How well do first-principles methods describe Ca3In (Fm-3m)?

Lattice constant a
- expt.: 7.86 Å (Fe3Al type (D0_3))
- calculated, PBEsol: 7.929 Å
- calculated, PBE: 8.058 Å
- calculated, r2SCAN: 8.05 Å